DFT results

PET-OMat-S (machine-learned potential) gives Hf2Nb2CoNiGe4 [Cm, No. 8] an energy of formation of -0.55 eV/atom.
TM predicts that SrGaAlS4 [P4/nbm, No. 125] (remark: doubtful: it includes the strain energy of another functional's geometry) has an energy of formation of -1.41 eV/atom.
r2SCAN predicts that NiPt7Sn8 [P-3m1, No. 164] has an energy of formation of -0.56 eV/atom.
r2SCAN+rVV10 predicts that CsMnF4 [P4/n, No. 85] has an energy of formation of -3.07 eV/atom.